Calculated properties

Task: estimate the r2SCAN meta-GGA result for an arsenic-on-sulfur substitution (As(S)) (site 3 of 4) in Pb4Sn3S4Se3 (space group Cm) (1 of 12 replaced) (remark: doubtful: it includes the strain energy of another functional's geometry).
Answer: substitution energy 1.50 eV